crystal & symmetry & system & method & remark & result \\
\hline
Fe2Ni3Au & P4/mmm & - & LDA & - & density of electronic states g(E) within roughly 0.2 eV on either side of the Fermi level 0.830 states/eV per atom; spin polarisation near the Fermi level -58.25 %; maximum site-projected spin moment 2.557 μ_B \\
AgZn3 & I4/mmm & - & PET-OMAD-S (machine-learned potential) & - & cell volume per atom 14.5 Å³ per atom \\
Na2GeSeTe & P21/m & - & PBEsol & doubtful & average ε_∞ 9.233; zero-frequency electronic refractive index (directional average) 3.039 \\
BaHfP2O8 & C2/m & +0.75% uniaxial strain along [001] & r2SCAN & - & maximum first-shell bond length around phosphorus 1.552 Å; mean ε_trans -0.188 % \\